DFT results

* InGa2Se4 (#111), biaxially strained by +2.4% in the (100) plane: HSE DOS within ~0.2 eV of EF 0.261 states/eV per atom
* Au5Zn3 (P4/mmm): r2SCAN+SOC DOS within ~0.2 eV of EF 0.230 states/eV per atom
* Sc3Pd2Sn4 (#174): HISS+SOC DOS within ~0.2 eV of EF 0.486 states/eV per atom
* AsTe (#225): SCAN DOS within ~0.2 eV of EF 0.484 states/eV per atom, mean Fermi speed 16.28 10⁵ m/s
* alpha-molybdenum monoboride, uniaxially strained by +1% along [001]: HSE DOS within ~0.2 eV of EF 0.268 states/eV per atom, ΔE vs. the undeformed cell 1.569 meV/atom, uniaxial stress (tension positive) 5.034 GPa
* A15 trivanadium silicide (#223), uniaxially strained by +0.75% along [111]: GGA-PBEsol DOS within ~0.2 eV of EF 1.508 states/eV per atom, ΔE vs. the undeformed cell 0.375 meV/atom, uniaxial stress (tension positive) 1.358 GPa
* VTiTaGe3 (#44): GGA-PBEsol DOS within ~0.2 eV of EF 0.794 states/eV per atom
* Fe4Co3Mn (Pmmm): GGA-PBEsol (remark: doubtful) DOS within ~0.2 eV of EF 1.279 states/eV per atom, spin polarization around the Fermi energy 9.55 %, GH 138.7 GPa, VRH Young's modulus 338.3 GPa, largest on-site spin moment 2.053 μ_B, Hill-averaged Poisson ratio 0.219
* Hf3CoNi2Si3 (#156): r²SCAN (remark: doubtful) DOS within ~0.2 eV of EF 0.520 states/eV per atom
* BaTiP2 (#166): r²SCAN DOS within ~0.2 eV of EF 0.221 states/eV per atom, mean Fermi speed 4.868 10⁵ m/s
* MoWGe4 (#65): HSE DOS within ~0.2 eV of EF 0.074 states/eV per atom
* HgAg4As2 (#166): r²SCAN DOS within ~0.2 eV of EF 0.321 states/eV per atom
* Sn4C3O (#166): GGA-PBEsol DOS within ~0.2 eV of EF 0.228 states/eV per atom
* Hf3S4Te2 (#156): optB88-vdW DOS within ~0.2 eV of EF 0.234 states/eV per atom
* AgAu4AlSn2 (Pmm2), on the lattice of AgAu4InSn2: r²SCAN (remark: doubtful: it relaxed to a cell whose proportions differ from the given one's by over 8%) DOS within ~0.2 eV of EF 0.366 states/eV per atom
* manganese ditelluride (MnTe2) (#186): LDA DOS within ~0.2 eV of EF 0.767 states/eV per atom, spin polarization around the Fermi energy -14.59 %, largest on-site spin moment 3.011 μ_B; vs experimental value: MnTe2 (pyrite, Pa-3): ordered moment = 5 μB (for Mn)